{"formula": "tantalum silicide TaSi2", "sg": "P6222", "case": "vacancy-mediated cobalt diffusion, on the Si sublattice, in a pair with one Si vacancy", "xc": "optB86b-vdW on r2SCAN geometries", "m_Co, lowest-energy state [Bohr magnetons]": 0.0}
{"formula": "Ta", "sg": "Im-3m", "case": "vacancy-mediated cobalt diffusion, on the Ta sublattice, in a pair with one Ta vacancy", "xc": "RPBE on r2SCAN geometries", "m_Co, lowest-energy state [Bohr magnetons]": 0.0}
{"formula": "molybdenum carbide MoC", "sg": "P-6m2", "case": "Co_i diffusion", "xc": "HSE06 on r2SCAN geometries", "remark": "a hybrid on so coarse a k-mesh is unreliable in a metal", "Co magnetic moment at the saddle point [Bohr magnetons]": 1.75}
{"formula": "titanium silicide Ti5Si3", "sg": "P63/mcm", "case": "vacancy-mediated cobalt diffusion, on the Ti sublattice, in a pair with one Ti vacancy", "xc": "RPBE on r2SCAN geometries", "Co magnetic moment at the saddle point [Bohr magnetons]": 0.73}